First-principles data

[r2SCAN] KCr2SbO6 in Cmcm: largest atomic moment = 2.43 μB, magnetisation = 0.00 T, lead of parallel spins over the best other order = -10 meV per magnetic atom
[r²SCAN+U+rVV10] monoclinic sodium chromium chloride Na2CrCl4 in C2/c, monoclinic: largest atomic moment = 3.36 μB, magnetisation = 0.00 T, lead of parallel spins over the best other order = -44 meV per magnetic atom
[r²SCAN+U] orthorhombic cesium manganese oxide Cs2MnO3 in Cmcm, orthorhombic: largest atomic moment = 2.63 μB, magnetisation = 0.00 T, lead of parallel spins over the best other order = -69.9 meV per magnetic atom
[r²SCAN+U] CoRhF6 in P-1: largest atomic moment = 2.71 μB, magnetisation = 0.48 T